Computed values

Task: estimate the r2SCAN+rVV10 result for the reaction SiHCl3(g) → SiHCl2* + Cl* (dissociative adsorption; the two halves go to the two atoms of one dimer) at whichever two nearby dimer atoms give the lowest path (bare Si and bare Si) on clean dimer-reconstructed Si(001)-2×1, four dimers per supercell (slab model with a 1.18 nm² lateral cell).
Answer: ZPE correction to the activation barrier, relative to the adsorbed state -0.01 eV, change in the transition-state energy on including ZPE, versus separated reactants 0.00 eV, ZPE correction to the adsorption energy of the unreacted adsorbed state 0.01 eV and ZPE correction to the reaction energy, separated reactants → product 0.03 eV

Task: estimate the r2SCAN+rVV10 result for the reaction O-Si(nPr)Cl2* + H2O → O-Si(nPr)Cl(OH)* + HCl (co-reactant's ligand exchange; following O-H* + Si(nPr)Cl3 → O-Si(nPr)Cl2* + HCl; the grafted Si is bonded to one O of the surface) on α-cristobalite SiO<sub>2</sub>(101) terminated by 4.9 non-geminal single silanol groups per nm² (slab model with a 1.63 nm² lateral cell).
Answer: ZPE correction to the activation barrier, relative to the adsorbed state 0.02 eV, change in the transition-state energy on including ZPE, versus separated reactants 0.13 eV, ZPE correction to the adsorption energy of the unreacted adsorbed state 0.10 eV and zero-point energy correction to the reaction energy from the separated reactants to the separated products -0.02 eV